Computed values

formula  symmetry  theory  remark  result
RuMn3S8  R-3, #148  optB88-vdW  -  net magnetic moment 0.25 μB/atom
B2 thorium monoantimonide  -  PBEsol+SOC  without LO-TO splitting  highest zone-center phonon frequency 122 cm-1
HgPNI2  Amm2, #38  rev-vdW-DF2  -  formation energy 0.05 eV/atom
MgCd2ZnS4  P3m1, #156  revPBE  doubtful: it includes the strain energy of another functional's geometry  formation energy -0.82 eV/atom